Computed values

Q: What does revPBE give for hexagonal tantalum tungsten nitride Ta₂WN₃ (P6̄2m)?
A: The N(E) within ~0.2 eV of E_F is 0.505 states/eV per atom.